DFT results

With r2SCAN+rVV10, we obtain for the band of the rock of CH3 bonded to N (mixed with the antisymmetric deformation of CH3 bonded to N; Si-N stretch of N bonded to two C and Si; the highest in wavenumber of 4 such; one mode per cell) at the reacting site after the step O-SiMe3* + SiH(NMe2)3 → O-SiH(NMe2)2* + SiMe3(NMe2) (earlier: SiMe3(NMe2) binds at O-H and loses NMe2 as HNMe2) on alpha-cristobalite SiO2 (101) surface carrying 4.9 × 10¹⁴ single silanols/cm² (cell covering 1.6 square nanometres) (remark: not checked against measurements; the product may have lower forms) an absolute IR intensity A per cell (E-field perpendicular to the surface) of 9.0 km/mol.

Calculations on the band of the antisymmetric deformation of SiH3 bonded to C (2 modes per cell) at the reacting site after the step Si2H6(g) → SiH3* + SiH3* (at the two atoms of one dimer (bare Si and bare C)) on Si(001)-(2×1):H surface (termination intact outside the sites involved) (cell covering 2.4 square nanometres) with PBEsol (remark: not checked against measurements; the product may have lower forms) yield an absolute IR intensity A per cell (E-field perpendicular to the surface) of 7.0 km/mol.

With rev-vdW-DF2, we obtain for the band of the antisymmetric N-C stretch of CH3 bonded to N (the higher in wavenumber of 2 such; 2 modes per cell) at the reacting site after the step Ti(NMe2)4 → Ti(NMe2)3* + NMe2* on Ru(0001) covered by a quarter monolayer of hcp-hollow O in a (2×2) structure (cell covering 1.0 square nanometres) (remark: not checked against measurements; the product may have lower forms) an absolute IR intensity A per cell (E-field perpendicular to the surface) of 16 km/mol.

With rev-vdW-DF2, we obtain for the band of the antisymmetric Mo-Cl stretch of Cl bonded to Hf and Mo (mixed with the skeletal bend at Mo bonded to four Cl and two O; one mode per cell) at the reacting site after the step MoCl5 → MoCl4* + Cl* on (-111)-oriented monoclinic HfO2 with a bare surface (cell covering 1.3 square nanometres) (remark: not checked against measurements; the product may have lower forms; less sure, as it couples to atoms that were held) an absolute IR intensity A per cell (E-field perpendicular to the surface) of 0.2 km/mol.

With PBEsol, we obtain for the band of the antisymmetric Mo-N stretch of NH2 bonded to two Mo (one mode per cell) at the reacting site after the step NH3 → NH2* + H* (NH3 dissociates at a bond to H) on Mo(110), with half a layer of O in threefold hollows (2×1) (1.1 nm² cell) (remark: not checked against measurements; the product may have lower forms) an absolute IR intensity A per cell (E-field perpendicular to the surface) of 0.0 km/mol.

Calculations on the band of the N-H stretch of NH bonded to two Si (one mode per cell) at the reacting site before the step N-HfCl(NH2)2* + NH3 → N-Hf(NH2)3* + HCl (earlier: HfCl4 binds at N-H and loses Cl as HCl, then NH3 replaces the grafted group's Cl with NH2, releasing HCl (twice)) on (0001)-oriented β-Si3N4 with 6.0 NH2 and 6.0 NH surface species per nm² (cell covering 1.5 square nanometres) with rev-vdW-DF2 (remark: not checked against measurements) yield an absolute IR intensity A per cell (E-field perpendicular to the surface) of 20 km/mol.

Calculations on the band of the In-O stretch of OH bonded to Ga and In (mixed with the skeletal bend at OH bonded to Ga and In; skeletal bend at Mo bonded to Cl and four O; one mode per cell) at the reacting site before the step O-H* + O-MoO2Cl* → (O)2MoO2* + HCl (earlier: MoO2Cl2 binds at O-H and loses Cl as HCl) on amorphous InGaZnO4 surface carrying 6.9 × 10¹⁴ OH/cm² (cell covering 1.2 square nanometres) with rev-vdW-DF2 (remark: not checked against measurements; one small patch, and a learned potential made the glass; less sure, as it couples to atoms that were held) yield an absolute IR intensity A per cell (E-field perpendicular to the surface) of 8.8 km/mol.